Computed values

Compound & Symmetry & System & Theory & Remark & Result \\
\hline
tetragonal InNi2Er2 & P4/mbm & - & DFT-r2SCAN & 4f moments left out & net spin moment 0.0 μB per atom \\
tetragonal TiCaLi2O4 & I-42m & - & r²SCAN+rVV10 & - & incompressibility 91 GPa \\
hexagonal Bi2GaLa & P6/mmm & (11-21) face & r²SCAN+rVV10 & - & specific surface energy 0.9 J m⁻² \\
orthorhombic NiErSi3 & Cmmm & (010) face & the study of adsorption in the RPA (on RPBE's orbitals and structures) & - & RPA energy of H at the top site relative to its most stable non-top site -0.26 eV \\
orthorhombic Pt5Mg2Ge & Pbam & (201) face & RPBE & - & hydrogen adsorption energy calculated with the RPBE functional -0.54 eV \\
monoclinic NaSbI4 & C2/m & - & r²SCAN+rVV10 & - & enthalpy of formation -0.7 eV per atom \\
cubic GaPt2Mg3 & Fd-3m & - & DFT-r2SCAN & - & incompressibility 106 GPa \\
half-Heusler BiPdCe & - & (100) face & DFT-r2SCAN & on (100), with the saddle 0.47 eV below the gas & r2SCAN activation energy for H2S dissociation from the gas phase 0.00 eV \\
tetragonal SnIn2Se & I-42d & - & HSE06+D3 & - & enthalpy of formation -0.2 eV per atom \\
tetragonal ordered Mg0.8Zn0.2O & I4/m & ion: Mn2+, site: Mg & r²SCAN+U, scaled to measurement & - & Mn²⁺ luminescence energy from r2SCAN+U 1.681 eV \\
monoclinic Pt7Na16GeH16F64 & C2/m & - & DFT-HSE06 & - & calculated band gap Eg 4.8 eV \\
orthorhombic InZn2Zr2 & Cmmm & (061) face & DFT-r2SCAN & - & work function φ 4.1 eV \\
tetragonal ordered CuGa0.5Al0.5Se2 & I-4 & - & the study of doping limits (r²SCAN+rVV10, against HSE06's band edges) & - & n-type doping limit below the CBM 0.85 eV; VBM-referenced Fermi energy at the hole-doping limit -0.29 eV; min(n-type doping limit below CBM, p-type doping limit above VBM) -0.29 eV \\
tetragonal InCu2BS4 & I-4 & pair: Cu In & PET-MAD, in a cluster expansion on structures that the potential relaxed and DFT didn't & - & cluster-expansion ordering energy based on a machine-learned interatomic potential 62 meV/atom \\
Ti2GeSi3 & Pmmn & interstitial Cl & DFT-r2SCAN & - & relaxation volume of one Cl interstitial 32.0 Å^3; M_tot(host cell + one Cl atom) − M_tot(host cell) 0.00 Bohr magnetons \\
Cu4Rh4(TeO4)(SO4)7 & Cm & - & DFT-HSE06 & - & net spin moment 0.0 μB per atom \\